[r2SCAN on HSE06 geometries] hafnon (hafnium silicate), lanthanum-lanthanum pair (La_Hf–La_Hf), charge -1, spin 1/2, about C2h symmetry, nucleus: Si with 4 O at 1.60 to 1.61 Å, 1.61 Å from the atom with the most spin, mean of 2 alike (remark: the isotropic part lacks core polarization): A_iso(²⁹Si) = 12.9 MHz, axial spin-dipolar term b of the ²⁹Si A-tensor (A∥ = a_iso + 2b) = -0.32 MHz
[r2SCAN+rVV10] unsupported (101) nanosheet comprising 5 cationic layers of orthorhombic Pca21-HfO2, polar along c, both faces bare (remark: not checked against measurements; includes the effect of the field from its faces' net charge; it may have no barrier to the lower form; only metastable): relative energy (vs. this slab's lowest-energy structure found) = 29 meV per cation
[DFT-HSE06] 4H-silicon carbide, oxygen-titanium pair (O_i–Ti_Si), global-minimum configuration found for each charge state (remark: not checked against measurements): hydrostatic strain-induced shift in formation energy for charge state q = 0 at ΔV/V = -1.5% = 327 meV, hydrostatic strain-induced shift in formation energy for charge state q = 0 at ΔV/V = +1.5% = -317 meV, E_form(ε_biax = -2%) − E_form(ε_biax = 0), (001) plane, q = 0 = 490 meV, E_form(ε_biax = +2%) − E_form(ε_biax = 0), (001) plane, q = 0 = -488 meV, formation energy at -1% strain under [100] uniaxial stress relative to the unstrained crystal, charge state 0, energetically most favourable orientation = 56 meV, formation energy at +1% strain under [100] uniaxial stress relative to the unstrained crystal, charge state 0, energetically most favourable orientation = -118 meV
[DFT-r2SCAN] extra Rh atom in ordinary-density amorphous SiO2 built by bond switching, charge state +3, ground-state site in each structural model, averaged over models (remark: the glass is a bond-switching model): Bader charge of Rh = 1.42 e, net magnetic moment (spin) = 1 μB
[harmonic transition-state theory on RPBE//rev-vdW-DF2] the reaction Pt(CH3)(CO)2* → Pt(CO)2* + CH3* on Pt(111) (remark: the barrier may be too low, as DFT didn't follow the whole path; an earlier saddle may be higher): 300 °C reverse rate constant per site at unit coverages, log10(k/s⁻¹) = 4.8
[HSE06 ΔSCF on r2SCAN geometries] amorphous In-Ga-Zn-O (In:Ga:Zn = 1:1:2), O atom (neighbours Ga at 1.96 Å (which has 5 O), Zn at 2.08 Å (5 O), In at 2.15 Å (6 O), In at 2.18 Å (5 O)), no defects, quench #7 (remark: not checked against measurements; a learned potential made the glass): O 1s BE shift vs. mean O BE of the defect-free film = -0.35 eV
[HSE06 + a hydrogenic model with r2SCAN's band mass] MgZn3Se4 (P-43m), potassium interstitial (K_i), ordered alloy (remark: a lower state may be missing; the carriers may be the host's own; the host's gap may be too narrow; this method missed its lab check): transition level ε(+/0) measured from the VBM = 2.61 eV, transition level ε(+/0) measured down from the CBM = 0.03 eV
[PBEsol on rescaled r2SCAN geometries] rhenium (P6_3/mmc), unsupported (0001) film with a thickness of 1.34 nm, made, 6-layer slab (remark: not checked against measurements): energy per atom relative to the bulk crystal at 0 K = 0.402 eV per atom, excess energy normalized by the nominal surface area at 0 K = 2.95 J m-2